DFT results

Within PET-MAD, by classical dynamics, NaKSiH6 (space group F-43m) (element: Na, temperature: 600, vacancies: 2) (remark: an upper limit) is found to have a log₁₀ Dtr of Na (or upper bound) at 600 K for a vacancy fraction of 2% on its sublattice (universal-potential MD) of -7.06 cm²/s and a log₁₀ Na-ion conductivity (or upper bound) at 600 K with 2% Na vacancies from MD with a universal interatomic potential of -2.64 S/cm.